Computed values

the first transition state in the aqueous cleavage of the Si-O bond of Si(OH)3-OSi(OH)3 (a cluster model of SiO2) by water (helped by H2SO4) (3 further explicit waters, etchant at 1 mol/L, its parts already together, associative path; at this point: Si-O forms) was studied in B3LYP-D4/C-PCM, where its Si–O distance to the leaving group equals 1.637 Å, its abs(ν<sub>imag</sub>) equals 108 1/cm, its d(Si–O) of the forming bond equals 2.198 Å and its angle of the bond being formed to the leaving-group bond equals 81 deg.
the third transition state in the aqueous cleavage of the Si-O bond of Si(OH)2F-OSiH3 (a cluster model of SiO2) by water (helped by acetic acid) (3 further explicit waters, etchant at 1 mol/L, associative path; at this point: H transfer) was studied in B3LYP-D4/C-PCM, where its Si–O distance to the leaving group equals 1.856 Å and its abs(ν<sub>imag</sub>) equals 423 1/cm.
Within B3LYP-D4/C-PCM, the first transition state in the aqueous cleavage of the Si-O bond of Si(CH3)2(CH2OC(O)(C(CH3)(=CH2)))-OCH2CH3 by acid hydrolysis with H3O⁺ (3 further explicit waters, etchant at 1 mol/L, associative path; at this point: Si-O forms and H transfer) is found to have a Si–O distance to the leaving group of 1.816 Å, an abs(ν<sub>imag</sub>) of 74 1/cm, a d(Si–O) of the forming bond of 2.479 Å and an angle of the bond being formed to the leaving-group bond of 177 deg.
Within B3LYP-D4/C-PCM, the fifth transition state in the aqueous cleavage of the Si-O bond of Si(NH2)2(OH)-OSiH3 (a cluster model of silicon oxynitride) by acid hydrolysis with H3O⁺ (3 further explicit waters, etchant at 1 mol/L, associative path; at this point: 3 H transfers) is found to have a Si–O distance to the leaving group of 1.788 Å and an abs(ν<sub>imag</sub>) of 526 1/cm.
the first intermediate in the aqueous cleavage of the Si-O bond of Si(OSiH3)F2-OSiH3 (a cluster model of SiO2) by two HF (3 further explicit waters, etchant at 1 mol/L, its parts already together, associative path; at this point: adduct) was studied in B3LYP-D4/C-PCM, where its Si–O distance to the leaving group equals 1.668 Å.
the intermediate in the aqueous cleavage of the Si-O bond of SiF2-O in the ring SiF2O(SiH2O) (a cluster model of strained SiO2) by F⁻ (3 further explicit waters, etchant at 1 mol/L, associative path; at this point: adduct) was studied in B3LYP-D4/C-PCM, where its Si–O distance to the leaving group equals 1.833 Å.
Within B3LYP-D4/C-PCM, the second intermediate in the aqueous cleavage of the Si-O bond of Si(OSiH3)2F-OSiH3 (a cluster model of SiO2) by water (helped by NH4⁺) (3 further explicit waters, etchant at 1 mol/L, associative path; at this point: adduct) is found to have a Si–O distance to the leaving group of 1.769 Å.
Within B3LYP-D4/C-PCM, the first intermediate in the aqueous cleavage of the Si-O bond of SiF3-OSi(OH)3 (a cluster model of SiO2) by F⁻ (3 further explicit waters, etchant at 1 mol/L, associative path; at this point: adduct) is found to have a Si–O distance to the leaving group of 1.645 Å.
Within B3LYP-D4/C-PCM, the second transition state in the aqueous cleavage of the Si-O bond of Si(OH)3-OTi(OH)3 (a cluster model of a silicate of Ti) by water (helped by H3PO4) (3 further explicit waters, etchant at 1 mol/L, associative path; at this point: H transfer) is found to have a Si–O distance to the leaving group of 1.778 Å and an abs(ν<sub>imag</sub>) of 676 1/cm.
the transition state of the gas-phase reaction Hf(CH3O)3Cp + SiH(NH2)3 → HfH(CH3O)2Cp + Si(NH2)3(OCH3) (singlet path; second reactant: a molecular model of a hydride on nitride; surface modeled: silicon nitride) was studied in ωB97X-D3(BJ) (remark: another of the model's groups binds in the highest saddle, which may lie too low), where its bond-forming Si···O distance equals 1.80 Å and its Si–O Mayer bond order (forming bond) equals 0.73.
Within B3LYP-D4/C-PCM, the first transition state in the aqueous cleavage of the Si-O bond of SiF3-OSi(OH)3 (a cluster model of SiO2) by H2F3⁻ (3 further explicit waters, etchant at 1 mol/L, associative path; at this point: Si-F forms) is found to have a Si–O distance to the leaving group of 1.575 Å, an abs(ν<sub>imag</sub>) of 102 1/cm, a d(Si–F) of the forming bond of 2.619 Å and an angle of the bond being formed to the leaving-group bond of 80 deg.
Within B3LYP-D4/C-PCM, the first transition state in the aqueous cleavage of the Si-O bond of Si(OSiH3)2(CH3)-OSiH3 (a cluster model of a low-k organosilicate) by H2SO4 (3 further explicit waters, etchant at 1 mol/L, its parts already together, associative path; at this point: Si-O forms and H transfer) is found to have a Si–O distance to the leaving group of 1.809 Å, an abs(ν<sub>imag</sub>) of 219 1/cm, a d(Si–O) of the forming bond of 2.203 Å and an angle of the bond being formed to the leaving-group bond of 173 deg.
Within B3LYP-D4/C-PCM, the first transition state in the aqueous cleavage of the Si-O bond of Si(OH)3-OB(OH)3⁻ (a cluster model of borosilicate glass) by HF (3 further explicit waters, etchant at 1 mol/L, associative path; at this point: Si-F forms and H transfer) is found to have a Si–O distance to the leaving group of 1.683 Å, an abs(ν<sub>imag</sub>) of 458 1/cm, a d(Si–F) of the forming bond of 1.911 Å and an angle of the bond being formed to the leaving-group bond of 87 deg.
the first intermediate in the aqueous cleavage of the Si-O bond of SiF3-OH by H3PO4 (3 further explicit waters, etchant at 1 mol/L, associative path; at this point: adduct) was studied in B3LYP-D4/C-PCM, where its Si–O distance to the leaving group equals 1.673 Å.
Within B3LYP-D4/C-PCM, the intermediate in the aqueous cleavage of the Si-O bond of Si(OH)2-O in the ring Si(OH)2O(Si(OH)2O)2 (a cluster model of strained SiO2) by HF (3 further explicit waters, etchant at 1 mol/L, associative path; at this point: adduct) is found to have a Si–O distance to the leaving group of 1.732 Å, a d(Si–F) of the new bond of 1.730 Å and a ∠(new bond, bond to LG) of 175 deg.
Within B3LYP-D4/C-PCM, the first transition state in the aqueous cleavage of the Si-O bond of Si(OH)3-OAl(OH)3⁻ (a cluster model of a silicate of Al) by HF with H3O⁺ (3 further explicit waters, etchant at 1 mol/L, its parts already together, associative path; at this point: Si-F forms) is found to have a Si–O distance to the leaving group of 1.614 Å, an abs(ν<sub>imag</sub>) of 162 1/cm, a d(Si–F) of the forming bond of 2.135 Å and an angle of the bond being formed to the leaving-group bond of 86 deg.
Within B3LYP-D4/C-PCM, the second transition state in the aqueous cleavage of the Si-O bond of SiH(OH)2-OSiH3 (a cluster model of hydrogen silsesquioxane) by acid hydrolysis with H3O⁺ (3 further explicit waters, etchant at 1 mol/L, associative path; at this point: Si-O breaks and H transfer) is found to have a Si–O distance to the leaving group of 1.982 Å and an abs(ν<sub>imag</sub>) of 516 1/cm.
the first transition state in the aqueous cleavage of the Si-O bond of Si(OH)2F-OSiH3 (a cluster model of SiO2) by water (helped by acetic acid) (3 further explicit waters, etchant at 1 mol/L, associative path; at this point: Si-O forms) was studied in B3LYP-D4/C-PCM, where its Si–O distance to the leaving group equals 1.652 Å, its abs(ν<sub>imag</sub>) equals 138 1/cm, its d(Si–O) of the forming bond equals 2.292 Å and its angle of the bond being formed to the leaving-group bond equals 83 deg.
Within B3LYP-D4/C-PCM, the first transition state in the aqueous cleavage of the Si-O bond of Si(CH3)2F-OSiH3 (a cluster model of a low-k organosilicate) by water (3 further explicit waters, in pure water, associative path; at this point: Si-O forms and 2 H transfers) is found to have a Si–O distance to the leaving group of 1.727 Å, an abs(ν<sub>imag</sub>) of 646 1/cm, a d(Si–O) of the forming bond of 1.830 Å and an angle of the bond being formed to the leaving-group bond of 90 deg.
the intermediate in the aqueous cleavage of the Si-O bond of Si(NH2)(OH)2-OSiH3 (a cluster model of silicon oxynitride) by F⁻ (3 further explicit waters, etchant at 1 mol/L, associative path; at this point: adduct) was studied in B3LYP-D4/C-PCM, where its Si–O distance to the leaving group equals 1.758 Å, its d(Si–F) of the new bond equals 1.763 Å and its ∠(new bond, bond to LG) equals 179 deg.
Within B3LYP-D4/C-PCM, the first intermediate in the aqueous cleavage of the Si-O bond of Si(OH)3-OH by H3PO4 (3 further explicit waters, etchant at 1 mol/L, associative path; at this point: adduct) is found to have a Si–O distance to the leaving group of 1.663 Å.
Within B3LYP-D4/C-PCM, the first intermediate in the aqueous cleavage of the Si-O bond of SiH2(OSiH3)-OSiH3 (a cluster model of hydrogen silsesquioxane) by H3PO4 (3 further explicit waters, etchant at 1 mol/L, associative path; at this point: adduct) is found to have a Si–O distance to the leaving group of 1.758 Å.
Within B3LYP-D4/C-PCM, the fifth transition state in the aqueous cleavage of the Si-O bond of Si(NH2)3-OSiH3 (a cluster model of silicon oxynitride) by water (3 further explicit waters, in pure water, associative path; at this point: Si-O breaks) is found to have a Si–O distance to the leaving group of 2.478 Å and an abs(ν<sub>imag</sub>) of 129 1/cm.
the first intermediate in the aqueous cleavage of the Si-O bond of Si(OSiH3)(OH)F-OSiH3 (a cluster model of SiO2) by HF (3 further explicit waters, etchant at 1 mol/L, associative path; at this point: adduct) was studied in B3LYP-D4/C-PCM, where its Si–O distance to the leaving group equals 1.662 Å.
the intermediate in the aqueous cleavage of the Si-O bond of Si(OSiH3)(CH3)2-OSiH3 (a cluster model of a low-k organosilicate) by acid hydrolysis with H3O⁺ (3 further explicit waters, etchant at 1 mol/L, associative path; at this point: adduct) was studied in B3LYP-D4/C-PCM, where its Si–O distance to the leaving group equals 2.131 Å.
the third transition state in the aqueous cleavage of the Si-O bond of Si(OSiH3)(OH)2-OSiH3 (a cluster model of SiO2) by H3PO4 (3 further explicit waters, etchant at 1 mol/L, associative path; at this point: Si-O breaks) was studied in B3LYP-D4/C-PCM, where its Si–O distance to the leaving group equals 2.350 Å and its abs(ν<sub>imag</sub>) equals 97 1/cm.
Within B3LYP-D4/C-PCM, the fourth transition state in the aqueous cleavage of the Si-O bond of Si(OH)F2-OSiH3 (a cluster model of SiO2) by H2F3⁻ (3 further explicit waters, etchant at 1 mol/L, associative path; at this point: H transfer) is found to have a Si–O distance to the leaving group of 1.838 Å and an abs(ν<sub>imag</sub>) of 76 1/cm.
the third transition state in the aqueous cleavage of the Si-O bond of SiF3-OB(OH)2 (a cluster model of borosilicate glass) by OH⁻ (3 further explicit waters, etchant at 1 mol/L, associative path; at this point: Si-O breaks and 3 H transfers) was studied in B3LYP-D4/C-PCM, where its Si–O distance to the leaving group equals 1.829 Å and its abs(ν<sub>imag</sub>) equals 613 1/cm.
Within B3LYP-D4/C-PCM, the first transition state in the aqueous cleavage of the Si-O bond of Si(OSiH3)(OH)2-OSiH3 (a cluster model of SiO2) by acetic acid (3 further explicit waters, etchant at 1 mol/L, associative path; at this point: Si-O forms) is found to have a Si–O distance to the leaving group of 1.635 Å, an abs(ν<sub>imag</sub>) of 102 1/cm, a d(Si–O) of the forming bond of 2.271 Å and an angle of the bond being formed to the leaving-group bond of 82 deg.
Within B3LYP-D4/C-PCM, the first intermediate (IM1) of the aqueous Si(OSiH<sub>3</sub>)<sub>2</sub>F-OSiH<sub>3</sub> + H<sub>2</sub>SO<sub>4</sub> reaction (Si–O cleavage, SiO<sub>2</sub> cluster model) (3 further explicit waters, etchant at 1 mol/L, its parts already together, associative path; at this point: adduct) is found to have a Si–O distance to the leaving group of 1.656 Å.
Within ωB97X-D3(BJ), gaseous Si(OEt)4 (name: tetraethoxysilane (TEOS)) is found to have a distance from the silicon centre to a ligand oxygen atom of 1.630 Å, a minimum bond angle θ(O–Si–O) of 106 deg and a largest oxygen–silicon–oxygen bond angle of 116 deg.
the first transition state in the aqueous cleavage of the Si-O bond of Si(CH=CH2)(OH)2-OSiH3 (a cluster model of a low-k film or a silane's monolayer) by HF with H3O⁺ (3 further explicit waters, etchant at 1 mol/L, its parts already together, associative path; at this point: Si-F forms and H transfer) was studied in B3LYP-D4/C-PCM, where its Si–O distance to the leaving group equals 1.682 Å, its abs(ν<sub>imag</sub>) equals 166 1/cm, its d(Si–F) of the forming bond equals 2.138 Å and its angle of the bond being formed to the leaving-group bond equals 174 deg.